Computed values

According to rev-vdW-DF2, solid Ga(acac)(Me)2 (molecular solid, P-1, 2 f.u. per primitive cell, assumed isostructural with the indium analogue) has a d_avg(Ga–O) of 1.994 Å, a d_avg(Ga–C) of 1.965 Å, a shortest C···H contact between neighbouring molecules of 2.77 Å, a nearest H–H distance between neighbouring molecules of 2.37 Å, a nearest C–C distance between neighbouring molecules of 3.54 Å and a shortest Ga···O contact between neighbouring molecules of 3.10 Å.
According to rev-vdW-DF2, solid Ga(C5H7O3)3 (C5H7O3 has SMILES COC(=O)C=C(C)[O-]) (molecular solid, P-1, 2 f.u. per primitive cell, assumed isostructural with the aluminum analogue) has a d_avg(Ga–O) of 1.979 Å, a shortest O···H contact between neighbouring molecules of 2.37 Å, a nearest H–H distance between neighbouring molecules of 2.28 Å, a shortest C···H contact between neighbouring molecules of 2.87 Å and a shortest Ga···C contact between neighbouring molecules of 4.36 Å.